Simulation summary

Crystal, Symmetry, Case, Method, Result
Mo₆NbTi, "Amm2, no. 38", -, SOGGA, density of states within about 0.2 eV of the Fermi level 0.572 states/eV per atom
Si₂CGe, "P3m1, no. 156", "(0001) biaxial strain, ε = +1.6%", LDA, "density of states within about 0.2 eV of the Fermi level 0.203 states/eV per atom; mean Fermi velocity 4.925 10⁵ m/s; energy relative to the unstrained cell 4.827 meV/atom; mean in-plane stress, positive in tension 3.578 GPa"